Simulation summary

r2SCAN+rVV10 run on AlVCl₄I₂ [C2/m] (remark: doubtful) finished: electron effective mass = 4.65 m_e
HSE06+D3(BJ) run on Ag₂TeCl₆ [R3], R3 configuration, 33% heteroatomic pairs (remark: doubtful: a label or description may not fit the structure that was computed) finished: computed band gap = 2.03 eV